compound; space group; case; method; remark; result
Mn2Ge; I4/mmm; (001) surface, 18.4 Å film; LDA; -; "electronic DOS in a window of about ±0.2 eV centered on the Fermi energy 1.059 states/eV per atom; spin polarization around the Fermi energy 12.28 %; maximum local spin moment 2.221 Bohr magnetons"
NbMoO4; I-4m2; (100) surface, 7.9 Å film; HSE12s+SOC; -; electronic DOS in a window of about ±0.2 eV centered on the Fermi energy 0.195 states/eV per atom
La6NSe3S2; C2/m; (010) surface plane, 18.4 Å film; GGA-PBEsol; -; electronic DOS in a window of about ±0.2 eV centered on the Fermi energy 0.503 states/eV per atom
RhZnSb; F-43m; (110) surface plane, 12.8 Å film; r²SCAN+D3(BJ); -; electronic DOS in a window of about ±0.2 eV centered on the Fermi energy 0.493 states/eV per atom
Ti3InN; C2/m; -; r²SCAN+SOC; -; electronic DOS in a window of about ±0.2 eV centered on the Fermi energy 0.616 states/eV per atom
Mg3Sc4Cu; P4/mmm; -; r²SCAN; -; electronic DOS in a window of about ±0.2 eV centered on the Fermi energy 0.913 states/eV per atom
AuZn5; P-62m; (10-10) surface plane, 12.4 Å film; vdW-DF2; -; electronic DOS in a window of about ±0.2 eV centered on the Fermi energy 0.293 states/eV per atom
GaAl4N2As3; R3m; -; r²SCAN; -; electronic DOS in a window of about ±0.2 eV centered on the Fermi energy 0.057 states/eV per atom
TiNi2Cu; Pmmn; (100) surface plane, 6.3 Å film; r²SCAN; -; electronic DOS in a window of about ±0.2 eV centered on the Fermi energy 0.404 states/eV per atom
YZrN2; P4/mmm; (110) surface plane, 9.4 Å film; HSE06; -; electronic DOS in a window of about ±0.2 eV centered on the Fermi energy 0.150 states/eV per atom
Hf2TaNbGe2; Immm; (100) surface plane, 7.6 Å film; HSE03; -; electronic DOS in a window of about ±0.2 eV centered on the Fermi energy 0.899 states/eV per atom
Hf2Zr3N5; I4/mmm; (110) surface plane, 9.1 Å film; HISS; -; electronic DOS in a window of about ±0.2 eV centered on the Fermi energy 0.311 states/eV per atom
V5Cr; P63/mmc; (10-10) surface plane, 12.8 Å film; LDA; -; electronic DOS in a window of about ±0.2 eV centered on the Fermi energy 1.002 states/eV per atom
HfTaC2; P4/nmm; -; HSE12s; -; electronic DOS in a window of about ±0.2 eV centered on the Fermi energy 0.214 states/eV per atom
WFe2Ni; I-4m2; (100) surface plane, 3.6 Å film; PBEsol+SOC; -; "electronic DOS in a window of about ±0.2 eV centered on the Fermi energy 1.421 states/eV per atom; maximum local spin moment 2.700 Bohr magnetons; largest magnitude of the atomic orbital moment μ_L 0.094 Bohr magnetons"
YGa4; Imma; (100) surface plane, 4.4 Å film; GGA-PBEsol; -; electronic DOS in a window of about ±0.2 eV centered on the Fermi energy 0.443 states/eV per atom
Sc4Au3Ge; R-3m; (10-10) surface plane, 6.8 Å film; LDA; -; electronic DOS in a window of about ±0.2 eV centered on the Fermi energy 0.843 states/eV per atom
iron monoaluminide (FeAl); Imma; (001) surface plane, 8.2 Å film; GGA-PBEsol; -; "electronic DOS in a window of about ±0.2 eV centered on the Fermi energy 0.879 states/eV per atom; spin polarization around the Fermi energy -38.39 %; maximum local spin moment 2.113 Bohr magnetons"
SmRuGe; P4/nmm; (100) surface plane, 6.4 Å film; GGA-PBEsol; -; "electronic DOS in a window of about ±0.2 eV centered on the Fermi energy 3.579 states/eV per atom; spin polarization around the Fermi energy 83.90 %; maximum local spin moment 5.614 Bohr magnetons"
Ti4VPd3; P4/mmm; (110) surface plane, 4.1 Å film; LDA; -; "electronic DOS in a window of about ±0.2 eV centered on the Fermi energy 1.412 states/eV per atom; spin polarization around the Fermi energy 3.82 %; maximum local spin moment 0.793 Bohr magnetons"
AuCrTe2; R-3m; (10-10) surface plane, 5.7 Å film; r²SCAN; -; "electronic DOS in a window of about ±0.2 eV centered on the Fermi energy 0.309 states/eV per atom; spin polarization around the Fermi energy 30.31 %; maximum local spin moment 3.885 Bohr magnetons"
Sc3RhCo2; P4/mmm; -; r²SCAN; doubtful; electronic DOS in a window of about ±0.2 eV centered on the Fermi energy 0.304 states/eV per atom
Nb5Pd2; I4/mmm; (100) surface plane, 4.9 Å film; r²SCAN+SOC; -; electronic DOS in a window of about ±0.2 eV centered on the Fermi energy 0.832 states/eV per atom
Sr2Cu; I4/mcm; -; rev-vdW-DF2; -; electronic DOS in a window of about ±0.2 eV centered on the Fermi energy 0.844 states/eV per atom
NbNi2Al3; P4/mmm; (110) surface, 6.0 Å film; r²SCAN; -; electronic DOS in a window of about ±0.2 eV centered on the Fermi energy 0.619 states/eV per atom
MgPd2Cu; -; slab cut parallel to the (110) plane, about 11 Å thick, with Au for the outermost Cu; HSE06; -; electronic DOS in a window of about ±0.2 eV centered on the Fermi energy 0.183 states/eV per atom
La5IrGa2; Pbam; (100) surface plane, 7.9 Å film; GGA-PBEsol; -; electronic DOS in a window of about ±0.2 eV centered on the Fermi energy 1.107 states/eV per atom
Pd2Bi; P-62m; (10-10) surface plane, 13.3 Å film; GGA-PBEsol; -; electronic DOS in a window of about ±0.2 eV centered on the Fermi energy 0.481 states/eV per atom
BaSr8Ca4; -; slab cut parallel to the (100) plane, about 7 Å thick (on the ordered crystal's own axes); BLYP; -; electronic DOS in a window of about ±0.2 eV centered on the Fermi energy 0.931 states/eV per atom
CrNbCN; R3m; (11-20) surface plane, 6.1 Å film; r²SCAN; -; "electronic DOS in a window of about ±0.2 eV centered on the Fermi energy 0.299 states/eV per atom; spin polarization around the Fermi energy -8.24 %; maximum local spin moment 2.869 Bohr magnetons"
HfAlC2; P4/mmm; (110) surface plane, 6.8 Å film; HSE06; -; electronic DOS in a window of about ±0.2 eV centered on the Fermi energy 0.464 states/eV per atom
Pd3Se; Cmcm; (100) surface plane, 11.5 Å film; GGA-PBEsol; -; electronic DOS in a window of about ±0.2 eV centered on the Fermi energy 0.589 states/eV per atom